DFT results

CsCl-type TlLi, DFT-r2SCAN optimised crystal structure; r²SCAN with spin–orbit coupling + Boltzmann transport with a constant mean free path (remark: not checked against measurements); transverse orbital magnetoresistance Δρ/ρ at Bλ = 100 T nm (averaged over three axes) 0.72 %; transverse orbital magnetoresistance Δρ/ρ at Bλ = 1000 T nm (averaged over three axes) 24 %; longitudinal orbital magnetoresistance Δρ/ρ at Bℓ = 100 T nm, averaged over three axes 0.20 %; longitudinal orbital magnetoresistance Δρ/ρ at Bℓ = 1000 T nm, averaged over three axes 7.7 %